First-principles data

* CdBeSSe (R3m, no. 160): PET-OMAD-S (machine-learned potential) (remark: without LO-TO splitting) highest zone-center phonon frequency 577 cm⁻¹
* ordered Sc0.5In0.5N (P-4m2, no. 115): DFT (PBEsol) (remark: without LO-TO splitting) highest zone-center phonon frequency 589 cm⁻¹
* Sr2Ge (distrontium germanide) (Pnma, no. 62): DFT (PBEsol) (remark: without LO-TO splitting) highest zone-center phonon frequency 152 cm⁻¹
* Al2AsSb (P-4m2), +1% biaxial strain in the (001) plane: DFT (PBE) (remark: without LO-TO splitting) highest zone-center phonon frequency 347 cm⁻¹
* L21 ScCu2Ga: PET-OMAD-S (machine-learned potential) (remark: without LO-TO splitting) highest zone-center phonon frequency 258 cm⁻¹
* NbTaMo2 (Fm-3m): DFT (PBEsol) (remark: without LO-TO splitting) highest zone-center phonon frequency 250 cm⁻¹
* LiAlGe (P4/nmm): DFT (PBEsol) (remark: without LO-TO splitting) highest zone-center phonon frequency 349 cm⁻¹
* magnesium cadmium zinc telluride (MgCdZnTe3) (P3m1, no. 156): PET-OMAD-S (machine-learned potential) (remark: without LO-TO splitting) highest zone-center phonon frequency 262 cm⁻¹